DFT results

formula; symmetry; system; functional; remark; result
zincblende Si0.5Ge0.5; F-43m; fluorine interstitial defect paired with a substitutional tin impurity at the germanium site, an ordered alloy, charge +1, C1 but nearly Cs symmetry, local vibrational mode: the 5th highest of 5 found about its light atoms, in a phonon gap; r²SCAN; "its lab check passed, but had no case like this; the defect has a further local mode, which wasn't calculated"; wave number within the harmonic approximation 331 cm⁻¹
zinc-blende ZnS; F-43m; vacancy of S next to interstitial H, charge +1, C2v symmetry, local vibrational mode: the 2nd highest of 3, a bend or wag of H across its bonds to Zn and Zn; HSE06 at r²SCAN's lattice; -; harmonic mode frequency ω (64-site supercell, Brillouin zone sampled at one point) 799 cm⁻¹
α-SnO; P4/nmm; interstitial H next to interstitial H, charge 0, C4v symmetry, local vibrational mode: the 2nd highest of 3, mainly a rattling of the whole H2 molecule; PBEsol at r²SCAN's lattice; rough, as the stretch pulls hard on its neighbours; wave number within the harmonic approximation 828 cm⁻¹
bare p(2x2) Si(100) slab with buckled Si–Si dimers; -; "band of the C-H stretch of CH3 bonded to N (the lower in wavenumber of 2 such; one mode per cell) at the reacting site after the step HfCp(NMe2)3 → Hf(C5H5)(NMe2)2* + NMe2*, 1.2 nm² cell"; rev-vdW-DF2; the product may have lower forms; wave number (harmonic) 2824 cm⁻¹
hydroxylated monoclinic HfO2(-111), with 2.3 terminal OH and 2.3 bridging OH per nm²; -; "band of the Hf-O stretch of OH bonded to two Hf (mixed with the bend of OH bonded to two Hf; the higher in wavenumber of 2 such; one mode per cell) at the reacting site before the step O-H* + O-Hf(OH)3* → (O)2Hf(OH)2* + H2O (earlier: HfCl4 binds at O-H and loses Cl as HCl, then H2O replaces the grafted group's Cl with OH, releasing HCl (three times)), 1.3 nm² cell"; r²SCAN+rVV10; "such values missed their lab check in r2SCAN+rVV10; less sure, as it couples to atoms that were held"; wave number (harmonic) 510 cm⁻¹
m-ZrO2; -; substitutional germanium impurity at the zirconium site paired with a substitutional carbon impurity at the oxygen site, charge +4, at a 3-fold site of O, C1 symmetry, local vibrational mode: the 3rd highest of 3; HSE06 at r²SCAN's lattice; its lab check passed, but had no case like this; wave number within the harmonic approximation 899 cm⁻¹
beta-Ga2O3; C2/m; substitutional sulfur impurity at the oxygen site paired with a substitutional nitrogen impurity at the oxygen site, charge +3, at a 3-fold site of O, C1 symmetry, local vibrational mode: the only one, shared by the defect's N and S; RPBE at r²SCAN's lattice; its lab check passed, but had no case like this; harmonic mode frequency ω (80-site supercell, Brillouin zone sampled at one point) 882 cm⁻¹
α-Al2O3(0001) (hydroxylated, bridging OH: 15.3 nm⁻²); -; gain peak (mostly the O-H stretch of hydrogen-bonded OH bonded to two Al and Ru) in the infrared difference spectrum (after less before, reacting groups only, field normal to the surface, 20 cm-1 line width) of the step Ru(chd)(CO)3 → Ru(chd)(CO)2* + CO (chd = 1,3-cyclohexadiene), 1.4 nm² cell; r²SCAN+rVV10; "such values missed their lab check in r2SCAN+rVV10; the product may have lower forms"; wave number (harmonic) 3468 cm⁻¹